GaAlNAs in #25, under +1.8% shear between [001] and [100] by PET-MAD-S 1.6 (machine-learned potential) => E_strain 1.299 meV atom⁻¹, shear component of the stress tensor 1.418 GPa
BaSrTi2O6 in #99, -1.5% biaxial strain parallel to (001) by DFT (PBEsol) => E_strain 5.769 meV atom⁻¹, mean biaxial stress (tension positive) -4.930 GPa
V2TaMoP4 in #187, -3% biaxial strain parallel to (0001) by DFT (PBE) (remark: doubtful) => E_strain 23.82 meV atom⁻¹
TaNO in #12, uniaxially strained by +1.6% along [001], zero transverse strain by MACE-MPA-0 (machine-learned potential) => E_strain 3.900 meV atom⁻¹, uniaxial tensile stress (negative in compression) 5.569 GPa